DFT results

With PBEsol on r²SCAN+rVV10 geometries, we obtain for a free-standing (001) film of 6 cation layers cut from polar orthorhombic (Pca21) Hf0.5Zr0.5O2 (polar axis c, Hf and Zr in alternate planes, 1×2 cell, with 2 × (OH⁻ added on the positive face and H⁺ added on the negative face), doped with 2 Nd for Hf and 1 O vacancy per 53 Å² cell, dopants in the outermost cation layer at the polarization's positive face) (remark: the same calculation in r2SCAN+rVV10 missed its lab check; includes a lasting rearrangement of the host; the doped film is only metastable with the dopants in the middle; includes a rearrangement of a face with the dopants in the middle) a Nd segregation energy relative to the central layer of the film, negative for favorable segregation of -0.512 eV per Nd.